Relaxed structures from a DFT study of Al(CH3CH(CH2)CH3)Cl2 adsorbed on Al-terminated NiAl(100)

They can include metastable forms and reference structures, such as a clean host or a free molecule. Learned potentials proposed many of the starting structures, and made any amorphous part.

A slab (Al49C4Cl2H9Ni36), relaxed in rev-vdW-DF2 with the first 48 atoms held:
100
Lattice="10.3862 0 0 -3.9947 9.5872 0 0 0 27.5" pbc="T T F"
Al 1.997 0.4 6
Al 5.992 1.198 6
Al -0.399 1.997 6
Al 3.595 2.796 6
Al 7.59 3.595 6
Al 1.198 4.394 6
Al 5.193 5.193 6
Al -1.198 5.992 6
Al 2.796 6.791 6
Al 6.791 7.59 6
Al 0.399 8.389 6
Al 4.394 9.188 6
Ni 0 0 7.44
Ni 3.995 0.799 7.44
Ni 7.989 1.598 7.44
Ni 1.598 2.397 7.44
Ni 5.593 3.196 7.44
Ni -0.799 3.995 7.44
Ni 3.196 4.794 7.44
Ni 7.19 5.593 7.44
Ni 0.799 6.392 7.44
Ni 4.794 7.19 7.44
Ni -1.598 7.989 7.44
Ni 2.397 8.788 7.44
Al 1.997 0.4 8.881
Al 5.992 1.198 8.881
Al -0.399 1.997 8.881
Al 3.595 2.796 8.881
Al 7.59 3.595 8.881
Al 1.198 4.394 8.881
Al 5.193 5.193 8.881
Al -1.198 5.992 8.881
Al 2.796 6.791 8.881
Al 6.791 7.59 8.881
Al 0.399 8.389 8.881
Al 4.394 9.188 8.881
Ni 0 0 10.321
Ni 3.995 0.799 10.321
Ni 7.989 1.598 10.321
Ni 1.598 2.397 10.321
Ni 5.593 3.196 10.321
Ni -0.799 3.995 10.321
Ni 3.196 4.794 10.321
Ni 7.19 5.593 10.321
Ni 0.799 6.392 10.321
Ni 4.794 7.19 10.321
Ni -1.598 7.989 10.321
Ni 2.397 8.788 10.321
Al 1.988 0.397 11.765
Al 5.991 1.181 11.757
Al -0.398 1.985 11.77
Al 3.596 2.779 11.752
Al 7.593 3.606 11.754
Al 1.202 4.41 11.759
Al 5.203 5.209 11.762
Al -1.193 5.995 11.787
Al 2.809 6.799 11.787
Al 6.786 7.6 11.772
Al 0.393 8.389 11.765
Al 4.377 9.176 11.787
Ni 7.974 1.62 13.204
Ni 1.605 2.432 13.203
Ni 5.593 3.185 13.159
Ni -0.792 3.984 13.229
Ni 3.233 4.759 13.202
Ni 4.006 0.776 13.275
Ni 7.2 5.627 13.257
Ni 0.801 6.426 13.276
Ni 4.842 7.187 13.326
Ni -1.6 7.978 13.287
Ni 2.327 8.785 13.305
Ni 6.344 9.56 13.309
Al 1.973 0.453 14.536
Al 6.003 1.246 14.601
Al -0.408 2.01 14.605
Al 3.611 2.784 14.612
Al 7.57 3.602 14.595
Al 1.228 4.403 14.588
Al 5.211 5.134 14.6
Al 2.828 6.75 14.604
Al 4.324 9.211 14.62
Al -1.176 5.907 14.683
Al 6.823 7.594 14.68
Al 0.358 8.384 14.677
Cl 6.972 7.694 17.023
Cl 0.183 8.429 17.012
Al -1.317 6.557 17.132
H -0.663 3.613 17.488
H 1.262 5.33 17.739
C -0.637 3.488 18.587
H 0.058 2.663 18.806
C 1.215 5.176 18.835
H 8.741 3.182 18.908
C -1.206 5.923 19.005
H 1.943 4.387 19.08
C -0.2 4.787 19.268
H -2.22 5.608 19.31
H 1.546 6.111 19.313
H -0.959 6.803 19.627
H -0.173 4.596 20.359

A slab (Al49C4Cl2H9Ni36), relaxed in rev-vdW-DF2 with the first 48 atoms held:
100
Lattice="10.3862 0 0 -3.9947 9.5872 0 0 0 27.5" pbc="T T F"
Al 1.997 0.4 6
Al 5.992 1.198 6
Al -0.399 1.997 6
Al 3.595 2.796 6
Al 7.59 3.595 6
Al 1.198 4.394 6
Al 5.193 5.193 6
Al -1.198 5.992 6
Al 2.796 6.791 6
Al 6.791 7.59 6
Al 0.399 8.389 6
Al 4.394 9.188 6
Ni 0 0 7.44
Ni 3.995 0.799 7.44
Ni 7.989 1.598 7.44
Ni 1.598 2.397 7.44
Ni 5.593 3.196 7.44
Ni -0.799 3.995 7.44
Ni 3.196 4.794 7.44
Ni 7.19 5.593 7.44
Ni 0.799 6.392 7.44
Ni 4.794 7.19 7.44
Ni -1.598 7.989 7.44
Ni 2.397 8.788 7.44
Al 1.997 0.4 8.881
Al 5.992 1.198 8.881
Al -0.399 1.997 8.881
Al 3.595 2.796 8.881
Al 7.59 3.595 8.881
Al 1.198 4.394 8.881
Al 5.193 5.193 8.881
Al -1.198 5.992 8.881
Al 2.796 6.791 8.881
Al 6.791 7.59 8.881
Al 0.399 8.389 8.881
Al 4.394 9.188 8.881
Ni 0 0 10.321
Ni 3.995 0.799 10.321
Ni 7.989 1.598 10.321
Ni 1.598 2.397 10.321
Ni 5.593 3.196 10.321
Ni -0.799 3.995 10.321
Ni 3.196 4.794 10.321
Ni 7.19 5.593 10.321
Ni 0.799 6.392 10.321
Ni 4.794 7.19 10.321
Ni -1.598 7.989 10.321
Ni 2.397 8.788 10.321
Al 2.014 0.405 11.752
Al 5.99 1.204 11.765
Al -0.413 1.988 11.759
Al 3.595 2.806 11.765
Al 7.589 3.589 11.787
Al 1.21 4.398 11.769
Al 5.182 5.193 11.772
Al -1.207 5.985 11.754
Al 2.8 6.811 11.787
Al 6.781 7.574 11.762
Al 0.415 8.397 11.757
Al 4.392 9.173 11.787
Ni 1.569 2.376 13.202
Ni -0.787 3.993 13.228
Ni 0.772 6.397 13.205
Ni -1.587 7.994 13.159
Ni -3.948 9.566 13.203
Ni 4.021 0.797 13.275
Ni 7.958 1.582 13.276
Ni 5.602 3.202 13.287
Ni 3.203 4.848 13.309
Ni 7.162 5.57 13.257
Ni 4.816 7.147 13.327
Ni 2.373 8.854 13.305
Al 3.536 2.798 14.536
Al 2.014 0.39 14.612
Al -0.396 1.967 14.587
Al 1.184 4.397 14.605
Al -1.212 6.008 14.595
Al 2.748 6.847 14.62
Al 6.852 7.596 14.6
Al 0.359 8.361 14.601
Al 4.444 9.174 14.604
Al 5.981 1.238 14.676
Al 7.677 3.607 14.683
Al 5.202 5.162 14.681
Cl 5.873 1.381 17.012
Cl 5.169 4.984 17.025
Al 7.025 3.484 17.133
H -0.397 4.045 17.486
H 9.17 1.595 17.72
C -0.269 4.061 18.584
C 9.297 1.691 18.816
H 0.764 3.745 18.798
H -0.383 5.105 18.914
C 7.656 3.62 19.005
H -0.076 1.332 19.055
H 8.571 1.015 19.292
C -1.289 3.142 19.261
H 7.547 4.675 19.317
H 6.947 3.043 19.625
H -1.1 3.184 20.351

A slab (Al49C4Cl2H9Ni36), relaxed in rev-vdW-DF2 with the first 48 atoms held:
100
Lattice="10.3862 0 0 -3.9947 9.5872 0 0 0 27.5" pbc="T T F"
Al 1.997 0.4 6
Al 5.992 1.198 6
Al -0.399 1.997 6
Al 3.595 2.796 6
Al 7.59 3.595 6
Al 1.198 4.394 6
Al 5.193 5.193 6
Al -1.198 5.992 6
Al 2.796 6.791 6
Al 6.791 7.59 6
Al 0.399 8.389 6
Al 4.394 9.188 6
Ni 0 0 7.44
Ni 3.995 0.799 7.44
Ni 7.989 1.598 7.44
Ni 1.598 2.397 7.44
Ni 5.593 3.196 7.44
Ni -0.799 3.995 7.44
Ni 3.196 4.794 7.44
Ni 7.19 5.593 7.44
Ni 0.799 6.392 7.44
Ni 4.794 7.19 7.44
Ni -1.598 7.989 7.44
Ni 2.397 8.788 7.44
Al 1.997 0.4 8.881
Al 5.992 1.198 8.881
Al -0.399 1.997 8.881
Al 3.595 2.796 8.881
Al 7.59 3.595 8.881
Al 1.198 4.394 8.881
Al 5.193 5.193 8.881
Al -1.198 5.992 8.881
Al 2.796 6.791 8.881
Al 6.791 7.59 8.881
Al 0.399 8.389 8.881
Al 4.394 9.188 8.881
Ni 0 0 10.321
Ni 3.995 0.799 10.321
Ni 7.989 1.598 10.321
Ni 1.598 2.397 10.321
Ni 5.593 3.196 10.321
Ni -0.799 3.995 10.321
Ni 3.196 4.794 10.321
Ni 7.19 5.593 10.321
Ni 0.799 6.392 10.321
Ni 4.794 7.19 10.321
Ni -1.598 7.989 10.321
Ni 2.397 8.788 10.321
Al 1.994 0.391 11.786
Al 5.986 1.182 11.759
Al -0.393 2.014 11.761
Al 3.602 2.774 11.763
Al 7.604 3.606 11.758
Al 1.2 4.402 11.775
Al 5.218 5.195 11.762
Al -1.213 6.003 11.767
Al 2.789 6.787 11.774
Al 6.8 7.596 11.784
Al 0.383 8.4 11.766
Al 4.381 9.176 11.759
Ni 10.328 0.036 13.237
Ni 8.005 1.585 13.18
Ni 1.601 2.409 13.23
Ni 5.617 3.182 13.189
Ni 3.225 4.78 13.171
Ni 0.766 6.417 13.22
Ni 4.787 7.183 13.216
Ni 3.996 0.785 13.31
Ni -0.764 4.046 13.272
Ni 7.207 5.594 13.307
Ni -1.583 7.98 13.346
Ni 2.362 8.737 13.271
Al 1.948 0.422 14.611
Al 6.031 1.215 14.57
Al -0.409 2.038 14.605
Al 3.615 2.809 14.604
Al 7.591 3.551 14.571
Al 5.193 5.174 14.61
Al 6.751 7.622 14.608
Al 4.352 9.177 14.603
Al 1.281 4.404 14.673
Al -1.205 5.974 14.659
Al 2.83 6.717 14.68
Al 0.414 8.404 14.66
Cl -1.089 5.703 16.948
Al 1.361 6.037 16.926
Cl 0.694 8.403 16.955
H 3.693 4.141 17.402
H 1.318 3.182 17.821
C 3.826 4.174 18.5
H 4.544 4.981 18.719
H 4.281 3.218 18.804
C 1.882 5.769 18.82
C 1.514 3.26 18.906
H 2.596 6.579 19.06
H 1.923 2.292 19.236
C 2.485 4.407 19.199
H 0.546 3.412 19.409
H 0.978 5.969 19.424
H 2.679 4.409 20.29

A slab (Al49C4Cl2H9Ni36), relaxed in rev-vdW-DF2 with the first 48 atoms held:
100
Lattice="10.3862 0 0 -3.9947 9.5872 0 0 0 27.5" pbc="T T F"
Al 1.997 0.4 6
Al 5.992 1.198 6
Al -0.399 1.997 6
Al 3.595 2.796 6
Al 7.59 3.595 6
Al 1.198 4.394 6
Al 5.193 5.193 6
Al -1.198 5.992 6
Al 2.796 6.791 6
Al 6.791 7.59 6
Al 0.399 8.389 6
Al 4.394 9.188 6
Ni 0 0 7.44
Ni 3.995 0.799 7.44
Ni 7.989 1.598 7.44
Ni 1.598 2.397 7.44
Ni 5.593 3.196 7.44
Ni -0.799 3.995 7.44
Ni 3.196 4.794 7.44
Ni 7.19 5.593 7.44
Ni 0.799 6.392 7.44
Ni 4.794 7.19 7.44
Ni -1.598 7.989 7.44
Ni 2.397 8.788 7.44
Al 1.997 0.4 8.881
Al 5.992 1.198 8.881
Al -0.399 1.997 8.881
Al 3.595 2.796 8.881
Al 7.59 3.595 8.881
Al 1.198 4.394 8.881
Al 5.193 5.193 8.881
Al -1.198 5.992 8.881
Al 2.796 6.791 8.881
Al 6.791 7.59 8.881
Al 0.399 8.389 8.881
Al 4.394 9.188 8.881
Ni 0 0 10.321
Ni 3.995 0.799 10.321
Ni 7.989 1.598 10.321
Ni 1.598 2.397 10.321
Ni 5.593 3.196 10.321
Ni -0.799 3.995 10.321
Ni 3.196 4.794 10.321
Ni 7.19 5.593 10.321
Ni 0.799 6.392 10.321
Ni 4.794 7.19 10.321
Ni -1.598 7.989 10.321
Ni 2.397 8.788 10.321
Al 2.013 0.407 11.759
Al 5.991 1.182 11.787
Al -0.382 2.002 11.754
Al 3.594 2.8 11.765
Al 7.578 3.584 11.756
Al 1.198 4.403 11.765
Al 5.189 5.186 11.784
Al -1.185 5.997 11.769
Al 2.783 6.791 11.772
Al 6.782 7.587 11.752
Al 0.404 8.408 11.788
Al 4.383 9.176 11.764
Ni 0.011 0.004 13.166
Ni 8.036 1.584 13.214
Ni -0.826 3.979 13.197
Ni 7.202 5.594 13.204
Ni -1.625 7.992 13.204
Ni 3.972 0.863 13.307
Ni 1.628 2.395 13.279
Ni 5.568 3.176 13.272
Ni 3.201 4.798 13.282
Ni 0.798 6.442 13.315
Ni 4.766 7.171 13.252
Ni 2.417 8.741 13.327
Al 1.138 4.394 14.539
Al 1.959 0.369 14.601
Al 6.042 1.182 14.602
Al -0.38 1.991 14.611
Al 7.596 3.579 14.584
Al -1.226 5.992 14.62
Al 6.778 7.599 14.6
Al 0.349 8.441 14.621
Al 4.454 9.193 14.601
Al 3.591 2.839 14.678
Al 5.28 5.205 14.662
Al 2.805 6.756 14.679
Cl 3.489 2.991 17.022
Cl 2.782 6.581 17.029
Al 4.635 5.089 17.104
H 6.658 3.051 17.616
H 7.491 5.372 18.028
H 8.155 3.018 18.571
C 7.101 3.337 18.587
C 6.974 4.84 18.853
C 5.497 5.283 18.865
H 5.427 6.35 19.145
H 6.58 2.758 19.367
H 4.944 4.724 19.643
H -1.64 4.927 20.133
C 7.684 5.216 20.157
H 7.629 6.299 20.34
H 7.213 4.705 21.013

A slab (Al49C4Cl2H9Ni36), relaxed in rev-vdW-DF2 with the first 48 atoms held:
100
Lattice="10.3862 0 0 -3.9947 9.5872 0 0 0 27.5" pbc="T T F"
Al 1.997 0.4 6
Al 5.992 1.198 6
Al -0.399 1.997 6
Al 3.595 2.796 6
Al 7.59 3.595 6
Al 1.198 4.394 6
Al 5.193 5.193 6
Al -1.198 5.992 6
Al 2.796 6.791 6
Al 6.791 7.59 6
Al 0.399 8.389 6
Al 4.394 9.188 6
Ni 0 0 7.44
Ni 3.995 0.799 7.44
Ni 7.989 1.598 7.44
Ni 1.598 2.397 7.44
Ni 5.593 3.196 7.44
Ni -0.799 3.995 7.44
Ni 3.196 4.794 7.44
Ni 7.19 5.593 7.44
Ni 0.799 6.392 7.44
Ni 4.794 7.19 7.44
Ni -1.598 7.989 7.44
Ni 2.397 8.788 7.44
Al 1.997 0.4 8.881
Al 5.992 1.198 8.881
Al -0.399 1.997 8.881
Al 3.595 2.796 8.881
Al 7.59 3.595 8.881
Al 1.198 4.394 8.881
Al 5.193 5.193 8.881
Al -1.198 5.992 8.881
Al 2.796 6.791 8.881
Al 6.791 7.59 8.881
Al 0.399 8.389 8.881
Al 4.394 9.188 8.881
Ni 0 0 10.321
Ni 3.995 0.799 10.321
Ni 7.989 1.598 10.321
Ni 1.598 2.397 10.321
Ni 5.593 3.196 10.321
Ni -0.799 3.995 10.321
Ni 3.196 4.794 10.321
Ni 7.19 5.593 10.321
Ni 0.799 6.392 10.321
Ni 4.794 7.19 10.321
Ni -1.598 7.989 10.321
Ni 2.397 8.788 10.321
Al 1.981 0.411 11.767
Al 5.978 1.187 11.759
Al -0.402 1.991 11.788
Al 3.589 2.778 11.759
Al 7.598 3.612 11.762
Al 1.204 4.369 11.763
Al 5.207 5.203 11.757
Al -1.197 5.999 11.776
Al 2.818 6.791 11.762
Al 6.775 7.601 11.766
Al 0.392 8.384 11.773
Al 4.403 9.195 11.782
Ni 7.933 1.636 13.237
Ni 5.608 3.182 13.18
Ni -0.794 4.01 13.242
Ni 3.22 4.779 13.187
Ni 0.823 6.373 13.171
Ni -1.632 8.015 13.219
Ni 2.39 8.779 13.208
Ni 3.961 0.745 13.276
Ni 1.602 2.379 13.315
Ni 7.221 5.644 13.267
Ni 4.801 7.191 13.304
Ni -3.981 9.579 13.346
Al 5.952 1.184 14.602
Al -0.448 2.018 14.614
Al 3.637 2.812 14.571
Al 7.577 3.638 14.605
Al 1.224 4.406 14.602
Al 5.193 5.149 14.57
Al 2.791 6.772 14.618
Al 4.351 9.22 14.604
Al 2.012 0.408 14.663
Al -1.125 6.005 14.677
Al 6.776 7.571 14.654
Al 0.436 8.31 14.675
Cl 6.841 7.309 16.945
Al -1.09 7.563 16.926
Cl 2.315 0.363 16.958
H 0.969 5.373 17.429
H -1.511 4.771 17.872
C 1.113 5.406 18.526
H 1.942 6.103 18.727
H 1.424 4.399 18.845
C -0.578 7.274 18.818
C -1.305 4.846 18.956
H 0.25 7.976 19.032
C -0.176 5.845 19.223
H -1.041 3.838 19.311
H -1.436 7.617 19.425
H 8.146 5.15 19.451
H 0.021 5.841 20.313
